DFT results

Calculations on Ga4Co3V in P4/mmm with MACE-MPA-0 (machine-learned potential) yield an elastic constant C44 of 102.1 GPa, a Hill-averaged Poisson ratio of 0.305, an isotropic aggregate V_P of 5.503 km/s, a polycrystalline shear wave velocity of 2.913 km/s and a θ_D from elastic constants of 417.1 K.

Calculations on HfTa5Sn2 in P-4m2 with PET-OMat-S (machine-learned potential) yield a ΔE_f of -0.04 eV atom⁻¹.

Calculations on K3Cs5S2Se2 in Cm with HSE06 yield a theoretical energy gap of 2.78 eV.

Calculations on GaBiSe2Te in P21/m (P = 3 GPa) with rVV10 (remark: without LO-TO splitting) yield a highest Γ-point phonon frequency of 217 1/cm.

With PBEsol, we obtain for AlCd2CuS4 in I-4 a ΔE_f of -0.74 eV atom⁻¹.

With LDA (VWN), we obtain for SnPd5Se2 in I4/mmm (+3% isotropic strain within the (001) plane) a density of states within about 0.2 eV of the Fermi energy of 0.524 states/eV per atom.

With r2SCAN, we obtain for Mo2CrTa3 in P4/mmm a lowest ω_opt(Γ) (< 0 if imaginary) of 63.30 1/cm.

Calculations on PbZr2Ba3O9 in P-3m1 with r2SCAN yield a mean atomic volume of 15.1 Å3/atom.

With r2SCAN, we obtain for Cu4AgTa in F-43m a D_calc of 11.41 g cm⁻³, an average nearest-neighbor distance of 2.546 Å, a lattice parameter along the a axis of 6.812 Å and an Ag-site bond length averaged over the 16 nearest neighbours of 2.855 Å.

With r2SCAN, we obtain for PdPtTi2Si2 in Pmn21 a lattice parameter along the a axis of 3.785 Å, a unit-cell parameter b of 6.346 Å, a lattice constant c of 7.366 Å, a D_calc of 8.510 g cm⁻³ and an average nearest-neighbor distance of 2.479 Å.

With PBEsol, we obtain for Cd3MgSSe3 in R3m (remark: without LO-TO splitting) a highest Γ-point phonon frequency of 301 1/cm.

Calculations on SnWS2Se2 in Cm with HISS+SOC yield a theoretical energy gap of 0.00 eV.

With r2SCAN, we obtain for RbCaH2F in P4/mmm (+1.6% uniaxial strain along [100], other dimensions held) a strain-induced change in total energy of 0.808 meV per atom and a uniaxial normal stress (compression negative) of 0.877 GPa.

With HSE06, we obtain for ReB3 in R-3m a density of states within about 0.2 eV of the Fermi energy of 0.250 states/eV per atom.

With HSE06, we obtain for AuSr2 in Cmce a theoretical energy gap of 0.00 eV.

Calculations on Al2La2Se3S in Pm with vdW-DF-C09 yield a hole effective mass m_h* harmonically averaged over directions of 0.509 m_0.

Calculations on SnGeSb2Se5 in R3m with LDA yield a mean atomic volume of 25.4 Å3/atom.

Calculations on In2AuLa3 in P4/mmm with r2SCAN yield a mean atomic volume of 29.6 Å3/atom.

Calculations on PbSnSi2O8 in Cmmm with HSEsol yield a theoretical energy gap of 2.71 eV.

Calculations on Al2AgMgSr in Imm2 with SevenNet-l3i5 (machine-learned potential) (remark: without LO-TO splitting) yield a highest Γ-point phonon frequency of 260 1/cm.

With PBEsol, we obtain for Pt3Rh in P4/mmm a density of states within about 0.2 eV of the Fermi energy of 1.892 states/eV per atom, an intraband plasma frequency ω_p (isotropic average) of 7.721 eV, a free-carrier plasma energy in the ab plane of 7.900 eV, a free-carrier plasma energy in the c direction of 7.351 eV, a direction-averaged ρλ of 3.759 10⁻¹⁶ Ω m² and a resistivity–mean free path product in the basal plane of 3.604 10⁻¹⁶ Ω m².

With r2SCAN+D3(BJ), we obtain for Mo2ReS4SeTe in Cm a ΔE_f of -0.67 eV atom⁻¹.

Calculations on Ge7C in Pm with MACE-MPA-0 (machine-learned potential) yield a lowest ω_opt(Γ) (< 0 if imaginary) of 68.47 1/cm.

With r2SCAN, we obtain for InCsS2 in C2/c a D_calc of 3.661 g cm⁻³, an average nearest-neighbor distance of 2.772 Å, a unit-cell parameter b of 11.91 Å, a lattice constant c of 6.477 Å, an angle β between the conventional lattice vectors a and c of 117.5 deg and an average distance d_avg from Cs to the 6 nearest atoms of 3.694 Å.